{"formula": "OH-terminated α-cristobalite SiO2(101) with 4.9 single Si-OH groups per nm²", "case": "band of the Si-O stretch of OH bonded to Si (mixed with the bend of OH bonded to Si; motion of the slab's own bonds; 7 modes per cell) at the reacting site after the step O-MoOCl3* + NH3 → O-MoOCl2(NH2)* + HCl (earlier: MoOCl4 binds at O-H and loses Cl as HCl), A_cell = 1.6 nm²", "xc": "r2SCAN+rVV10", "remark": "such values missed their lab check in r2SCAN+rVV10; the product may have lower forms", "harmonic wavenumber (intensity-weighted mean) [cm-1]": 910, "harmonic wavenumber with D in place of H [cm-1]": 915}